Calculated properties

GGA-PBEsol run on tetragonal Mo2 Ru1 W3 (No. 123) finished: ρλ perpendicular to the c-axis = 7.799 10⁻¹⁶ Ω m², (ρλ)_c = 12.78 10⁻¹⁶ Ω m², polycrystalline Poisson's ratio ν (Hill average) = 0.336, polycrystalline longitudinal sound velocity = 5.455 km s⁻¹, aggregate shear-wave velocity VS = 2.710 km s⁻¹, Debye temperature (elastic) = 365.2 K
r²SCAN+SOC run on orthorhombic Bi1 Cu1 Rb2 (No. 63) finished: E_form = -0.28 eV per atom